{"compound": "monoclinic MgBi₂F₈", "space_group": "No. 12", "method": "r2SCAN+D3(BJ)", "crystallographic density Dx [g/cm³]": 6.365, "avg. NN distance rNN [Å]": 2.057, "cell length a [Å]": 9.716, "lattice parameter b [Å]": 7.229, "cell length c [Å]": 4.694, "conventional unit-cell parameter β [°]": 109.9}
{"compound": "tetragonal Cu₂CrS₄", "space_group": "No. 111", "system": "biaxial ε∥ = +2%, (001) plane", "method": "r2SCAN+rVV10", "lattice strain Δd/d0 of the (001) planes [%]": -1.058}
{"compound": "monoclinic Sc₃Se₂S₂", "space_group": "No. 12", "system": "biaxially strained by +3% in the (001) plane, cell otherwise fixed", "method": "DFT-HSE06", "frequency of the lowest Γ-point optical mode (negative values denote imaginary frequencies) [cm-1]": 97.92}
{"compound": "monoclinic AlGaTe₃", "space_group": "No. 11", "method": "rVV10", "formation energy [eV per atom]": -0.25}